Calculated properties

Ba3Au4Sn2 in C2/m, monoclinic was studied in r2SCAN meta-GGA, where its mean Bader basin volume V_Bader of Ba equals 28.3 Å3, its mean Bader basin volume V_Bader of Au equals 31.9 Å3 and its mean Bader basin volume V_Bader of Sn equals 32.8 Å3. Within r2SCAN meta-GGA, ErAgGe in P-62m is found to have a second-order elastic constant C11 of 166 GPa, a second-order elastic constant C12 of 53.1 GPa, a second-order elastic constant C13 of 63.5 GPa, a second-order elastic constant C33 of 168 GPa and a second-order elastic constant C44 of 66.7 GPa. Within r2SCAN meta-GGA, Rb3Cu8Se6 in C2/m, monoclinic is found to have a copper 3d density of states at the Fermi energy per eV per copper atom of 0.29 and a selenium 4p density of states at the Fermi energy per eV per selenium atom of 0.49. Within r2SCAN meta-GGA, Y3PdCu3 in Imm2 is found to have a volume of 20.7 A^3/atom.